Simulation summary

With HSE06, we obtain for CaH4Se2Br2 (C2/m) a mean distance between the selenium site and the 2 closest atoms of 1.465 angstrom.

Calculations on Ta₂Se₅ (C2/m) with r²SCAN yield a mean distance between the selenium site and the 2 closest atoms of 2.480 angstrom.